When CaCu2Co2AuGe2O12 (Pnnn) is calculated with HSE06, the largest atomic moment is 0.74 μB, the magnetisation is 0.06 T and the lead of parallel spins over the best other order is 6 meV per magnetic atom. We ran r2SCAN on GaMo₃O₆ (P1) and found that its energy of formation is -1.69 eV per atom. When Fe₆NiRh₄Ga (P2/m) is calculated with r2SCAN, the volume is 12.9 Å³ per atom. We ran r2SCAN on the (1 0 1) surface of Mn₃B₄ (Immm) and found that its work function is 4.75 eV. When YMoB₄ (Pbam) is calculated with r2SCAN+rVV10, the net moment is 0.00 μB per atom. We ran revTPSS on MnP-type IrSi (Pnma) and found that its net moment is 0.00 μB per atom. We ran r2SCAN+rVV10 on GaReI₆ (P1̄) and found that its energy of formation is -0.28 eV per atom. When InW4O12 (Im-3m) (no spin) is calculated with r2SCAN, the theoretical band gap is 0.00 eV. When GaAlI4 (P21/c) is calculated with G0W0 from r2SCAN, the theoretical excess of the least direct gap over the band gap by G0W0, before the exciton is 0.06 eV. We ran G0W0 from r2SCAN (with r2SCAN's spin-orbit coupling added) on CaLa₂As₂Te (P3m1) and found that its theoretical least direct gap by G0W0 with spin-orbit coupling is 1.31 eV and its theoretical excess of the least direct gap over the band gap by G0W0 with spin-orbit coupling is 0.61 eV. We ran r2SCAN on Sr2TeO5 (P21/c) and found that its net moment is 0.00 μB per atom. When Ba₂NiPdO₅ (P2/m) is calculated with r2SCAN+U (remark: the magnetic order is undecided), the largest atomic moment is 0.84 μB, the magnetisation is 0.03 T, the size of the spin polarisation at Fermi level is 79 % and the lead of parallel spins over the best other order is 0.0 meV per magnetic atom. When the (001) surface of CaLuCo2C2 (P-4m2) is calculated with r2SCAN, the surface energy is 1.45 J/m². We ran r2SCAN on aluminum selenide (R3̄c) and found that its density is 4.70 g/cm³, its energy above competing phases is 87 meV/atom and its cohesive energy is 3.87 eV/atom. As measured, Al2Se3 (phase not stated) has a cohesive energy of 3.93 eV per atom (heats of formation). As measured, Al2Se3 (α) has a density of 3.91 g/cm³. We ran r2SCAN+rVV10 on titanyl nitrate (Cmc2₁) and found that its volume is 12.0 Å³ per atom. We ran r2SCAN+rVV10 on KBaSbO₄ (P4/nmm) and found that its volume is 15.7 Å³ per atom. When Li8Mn3Si4O15 (Cm) is calculated with r2SCAN+U, the shear modulus is 42 GPa and the Young's modulus is 107 GPa. When K2ReCl2F4 (P21) is calculated with r2SCAN, the largest atomic moment is 1.42 μB, the magnetisation is 0.00 T and the lead of parallel spins over the best other order is -1 meV per magnetic atom. When WAsO₄ (C2/m) is calculated with r2SCAN+rVV10, the density is 6.30 g/cm³, the energy above competing phases is 63 meV/atom and the cohesive energy is 5.66 eV/atom. When Ni₂InGaO₅ (P1̄) is calculated with r2SCAN+U, the energy of formation is -1.68 eV per atom. When Cr₄GaC₂As (P6₃/mmc) is calculated with r2SCAN, the volume is 12.0 Å³ per atom. We ran r2SCAN on TiIn₂C (P4/nmm) and found that its energy of formation is -0.47 eV per atom. We ran r2SCAN+rVV10 on Ni₃CuGaGe₃ (Pm) and found that its bulk modulus is 139 GPa. We ran r2SCAN on Ca₃Ti₂VN₆ (P3̄m1) (remark: the magnetic order is undecided) and found that its largest atomic moment is 0.88 μB, its magnetisation is 0.09 T, its size of the spin polarisation at Fermi level is 84 % and its lead of parallel spins over the best other order is 0.0 meV per magnetic atom.